First-principles data

According to BLYP, the H_i[0] defect in cubic MgBa2SeO6 (Fm-3m, no. 225) (40-atom supercell, elemental reference states) (remark: doubtful: it includes the strain energy of another functional's geometry) has an E_form of 0.45 eV.